{"formula": "bare (100)-oriented copper surface", "case": "ordered monolayer of the phosphonic acid C18H39O3P (R-PO(OH)2 → RPO3* + H2, R = octadecyl)", "xc": "optB88-vdW on rev-vdW-DF2 geometries", "remark": "this kind of calculation missed its lab check", "SAM packing density with the lowest energy per adsorbate (3.94 vs 4.51 vs 5.26) [molecules/nm²]": 3.94}
{"formula": "clean monoclinic HfO2(-111)", "case": "ordered monolayer of the alcohol C10H5F17O (R-OH → RO* + H*, R = 1H,1H,2H,2H-perfluorodecyl, H* on a surface anion)", "xc": "optB88-vdW on rev-vdW-DF2 geometries", "remark": "this kind of calculation missed its lab check; at one density or more, protons moved, so the layer isn't quite the equation's product", "most favorable packing density by energy per molecule (2.29 or 3.44) [molecules/nm²]": 2.29}
{"formula": "clean (101) facet of anatase-phase TiO2", "case": "ordered monolayer of the thiol C6H6S (R-SH → RS* + H*, R = phenyl, H* on a surface anion)", "xc": "r2SCAN+rVV10 on rev-vdW-DF2 geometries", "remark": "this kind of calculation missed its lab check; at one density or more, protons moved, so the layer isn't quite the equation's product", "SAM packing density with the lowest energy per adsorbate (2.58 vs 3.45 vs 5.17) [molecules/nm²]": 2.58}
{"formula": "bare (111)-oriented rhodium surface", "case": "ordered monolayer of the thiol C18H38S (R-SH → RS* + ½ H2, R = octadecyl)", "xc": "BEEF-vdW on rev-vdW-DF2 geometries", "remark": "this kind of calculation missed its lab check", "SAM packing density with the lowest energy per adsorbate (4.02 vs 4.6 vs 5.36) [molecules/nm²]": 5.36}
{"formula": "bare (111)-oriented silver surface", "case": "ordered monolayer of the thiol C6H6S (R-SH → RS* + ½ H2, R = phenyl)", "xc": "BEEF-vdW on rev-vdW-DF2 geometries", "remark": "this kind of calculation missed its lab check; without the metal adatoms that real thiolates bind", "SAM packing density with the lowest energy per adsorbate (3.47 vs 3.97 vs 4.63) [molecules/nm²]": 3.47}
{"formula": "bare W(110)", "case": "ordered monolayer of the carboxylic acid C3H6O2 (R-COOH → RCOO* + ½ H2, R = ethyl)", "xc": "BEEF-vdW on rev-vdW-DF2 geometries", "remark": "this kind of calculation missed its lab check; at one density or more, a carboxylate has bent over, and binds through its carbon too", "SAM packing density with the lowest energy per adsorbate (3.54 vs 4.04 vs 4.72) [molecules/nm²]": 4.72}
{"formula": "bare (111)-oriented gold surface", "case": "ordered monolayer of the carboxylic acid C5H10O2 (R-COOH → RCOO* + ½ H2, R = butyl)", "xc": "r2SCAN+rVV10 on rev-vdW-DF2 geometries", "remark": "this kind of calculation missed its lab check; without the herringbone reconstruction", "SAM packing density with the lowest energy per adsorbate (3.92 vs 4.58 vs 5.49) [molecules/nm²]": 5.49}
{"formula": "α-Al2O3(0001) hydroxylated to 15.3 bridge-bonded OH per nm²", "case": "ordered monolayer of the silanetriol C10H7F17O3Si (O-H* + R-Si(OH)3 → O-Si(OH)2R* + H2O, R = 1H,1H,2H,2H-perfluorodecyl)", "xc": "r2SCAN+rVV10 on rev-vdW-DF2 geometries", "remark": "this kind of calculation missed its lab check; the silanes aren't cross-linked", "most favorable packing density by energy per molecule (2.56 or 3.41) [molecules/nm²]": 2.56}
{"formula": "bare (110)-oriented molybdenum surface", "case": "ordered monolayer of the phosphonic acid C10H6F17O3P (R-PO(OH)2 → RPO3* + H2, R = 1H,1H,2H,2H-perfluorodecyl)", "xc": "rev-vdW-DF2", "remark": "this kind of calculation missed its lab check", "SAM packing density with the lowest energy per adsorbate (2.38 vs 2.86 vs 3.58) [molecules/nm²]": 3.58}
{"formula": "bare monoclinic WO3(001)", "case": "ordered monolayer of the amine C6H7N (R-NH2 → RNH2*, R = phenyl)", "xc": "r2SCAN+rVV10 on rev-vdW-DF2 geometries", "remark": "this kind of calculation missed its lab check", "most favorable packing density by energy per molecule (1.84 or 3.69) [molecules/nm²]": 3.69}
{"formula": "bare Cu2O(111)", "case": "ordered monolayer of the phosphonic acid C11H25O3P (R-PO(OH)2 → RPO3H* + H*, R = undecyl, H* on a surface anion)", "xc": "rev-vdW-DF2", "remark": "this kind of calculation missed its lab check; a non-stoichiometric surface may be more stable; at one density or more, not every molecule is bonded to the surface; at one density or more, protons moved, so the layer isn't quite the equation's product; at one density or more, includes a rearrangement of the surface", "most favorable packing density by energy per molecule (3.23 or 4.84) [molecules/nm²]": 3.23}
{"formula": "bare (0001)-oriented cobalt surface", "case": "ordered monolayer of the thiol C2H6S (R-SH → RS* + ½ H2, R = ethyl)", "xc": "BEEF-vdW on rev-vdW-DF2 geometries", "remark": "this kind of calculation missed its lab check", "SAM packing density with the lowest energy per adsorbate (3.81 vs 4.76 vs 5.44) [molecules/nm²]": 3.81}
{"formula": "bare (0001)-oriented ruthenium surface", "case": "ordered monolayer of the carboxylic acid C9H18O2 (R-COOH → RCOO* + ½ H2, R = octyl)", "xc": "BEEF-vdW on rev-vdW-DF2 geometries", "remark": "this kind of calculation missed its lab check", "SAM packing density with the lowest energy per adsorbate (3.97 vs 4.54 vs 5.29) [molecules/nm²]": 4.54}
{"formula": "bare wurtzite ZnO(10-10)", "case": "ordered monolayer of the thiol C18H38S (R-SH → RS* + H*, R = octadecyl, H* on a surface anion)", "xc": "rev-vdW-DF2", "remark": "this kind of calculation missed its lab check", "SAM packing density with the lowest energy per adsorbate (2.98 vs 3.98 vs 4.47) [molecules/nm²]": 2.98}
{"formula": "bare monoclinic ZrO2(-111)", "case": "ordered monolayer of the carboxylic acid C11H5F17O2 (R-COOH → RCOO* + H*, R = 1H,1H,2H,2H-perfluorodecyl, H* on a surface anion)", "xc": "rev-vdW-DF2", "remark": "this kind of calculation missed its lab check", "most favorable packing density by energy per molecule (2.25 or 3.38) [molecules/nm²]": 2.25}
{"formula": "bare (110)-oriented tantalum surface", "case": "ordered monolayer of the carboxylic acid C9H18O2 (R-COOH → RCOO* + ½ H2, R = octyl)", "xc": "optB88-vdW on rev-vdW-DF2 geometries", "remark": "this kind of calculation missed its lab check; at one density or more, a carboxylate has bent over, and binds through its carbon too", "SAM packing density with the lowest energy per adsorbate (3.72 vs 4.35 vs 5.21) [molecules/nm²]": 3.72}